DFT results

| Formula | Space group | Functional | Result |
|---|---|---|---|
| KCr2Cl6 | P-31m | r2SCAN+U+rVV10 | magnetic moment at the Cr site 3.14 Bohr magnetons |
| Mg6NiPt5 | Cmmm | r²SCAN | Drude plasma energy ħΩ_p 6.57 eV; r.m.s. Fermi speed 10.9 ×10⁵ m/s; ρ_0 × λ 12.7 ×10⁻¹⁶ Ω m²; minimum plasma frequency 6.02 eV; maximum plasma frequency 7.39 eV; ρ × λ (best axis) 9.80 ×10⁻¹⁶ Ω m² |
| RbBr2F | P4/mmm | r2SCAN+rVV10 | energy above the hull (EAH) 5 meV per atom; cohesion energy 2.65 eV atom⁻¹; ρ 3.81 g/cm3 |
| tetragonal Mn4Ni15Zn | #123 | r²SCAN | net magnetization 1.17 Bohr magnetons per atom |
| Cr(SO4)2Br | C2/m | HSE06 | calculated minimum direct band gap 0.31 eV |
| full-Heusler Ba2AuSb | - | r2SCAN+rVV10 | calculated E_gap 0.87 eV |
| tetragonal Sc3HfCu2 | #99 | r²SCAN | average volume per atom 19.3 Å³/atom |
| hexagonal ScZnGa | #187 | r²SCAN | average volume per atom 17.3 Å³/atom |